Computed values

We ran r²SCAN+U on the (101) surface of ZnVO3 (Cmcm) (ending in ZnVO3 over ZnVO3, from the bulk band edges) and found that its IP is 5.45 eV.

When the (0001) ordered W0.5Mo0.5F3 surface (R-3, No. 148) (top layer a half-occupied layer of Mo, then 3 F, from the bulk band edges) is calculated with r²SCAN+U, the IP is 6.61 eV.

We ran DFT (r2SCAN) on the (100) CaGa2O4 surface (Pna21, No. 33) (top layer O (out of 3 O), then 2 O (out of 3 O) and CaO, from the bulk band edges) and found that its IP is 6.94 eV.

We ran r²SCAN+U on the (11-20) SrNi2F6 surface (P-31m, No. 162) (top layer 2 F, then F, from the bulk band edges) and found that its IP is 7.93 eV.

When the (0001) NaBeAs surface (P63/mmc, No. 194) (top layer a half-occupied layer of Na, then BeAs, from the bulk band edges) is calculated with hybrid DFT (HSE06), the IP is 2.17 eV.

When the (110) surface of Al(OH)2I·2H2O (C2/c) (ending in H over I, from the bulk band edges) is calculated with r²SCAN+rVV10, the IP is 7.27 eV.

We ran hybrid DFT (HSE06) on the (100) Bi14Mo5O36 surface (C2, No. 5) (top layer BiO, then O, from the bulk band edges) and found that its IP is 6.77 eV.

When the (010) Na3LiP2O7 surface (C2221, No. 20) (top layer Li, then a half-occupied layer of Na and 2 O, from the bulk band edges) is calculated with DFT (r2SCAN), the IP is 5.61 eV.